DFT results

With GGA-PBEsol, we obtain for neutral Va_Pd (site 1 of 3) in SrPd4Si [Pmma, no. 51] (24-atom supercell) an average DOS within approximately ±0.4 eV of the Fermi level of 0.344 states/eV per atom.

Calculations on Mo2P3 [C2/m, no. 12] with HSE yield a theoretical bandgap energy of 0.00 eV.

Calculations on Ba2Mg4AgAuSi2 [Amm2, no. 38] with HSEsol yield a theoretical bandgap energy of 0.00 eV.

With GGA-PBEsol, we obtain for Pb_Ti (site 1 of 6) in Ti6V2CN3 [Cm, no. 8] (substitution level 1/18) an average DOS within approximately ±0.4 eV of the Fermi level of 0.649 states/eV per atom.

Calculations on La8SiSb5Bi2 [I-42d, no. 122] (large pair separation) with GGA-PBEsol yield an average DOS within approximately ±0.4 eV of the Fermi level of 0.502 states/eV per atom and an energy of the pair relative to the two isolated defects of -0.001 eV.

With GGA-PBEsol, we obtain for NiPt3Ag2Cu2Al8 [Fmm2] a theoretical bandgap energy of 0.00 eV.

With TASK, we obtain for the (100) surface of Mn4GaAl5 [C2/m] (11.8 Å film) a WF of 4.44 eV.

With GGA-PBEsol, we obtain for neutral Rh_Ta in TaRh2Ni [P4/mmm, no. 123] (32-atom supercell) an average DOS within approximately ±0.4 eV of the Fermi level of 0.880 states/eV per atom, a spin polarization near the Fermi level of -8.50 %, a total spin moment ms of the cell of 5.497 μB and a max. atomic spin moment ms of 0.782 μB.